Calculations on Co6ZnGaPb4 (P6/mmm) with DFT-LDA yield a DOS near EF (about ±0.4 eV) of 1.233 states/eV per atom, a spin polarization near the Fermi level of -45.74 % and a largest local magnetic moment (spin contribution) of 0.774 μ_B.